formula	space group	case	theory	remark	nearest-neighbour distance dNN of Cr (neighbour: Se), charge +2 [Å]	nearest-neighbour distance dNN of Cr (neighbour: S), charge +1 [Å]	nearest-neighbour distance dNN of Cr (neighbour: S), charge -1 [Å]
cubic ordered ZnSe0.25S0.75	P-43m	chromium interstitial defect, an ordered alloy	DD-RSH-CAM	this charge state isn't settled	2.62	2.42	2.45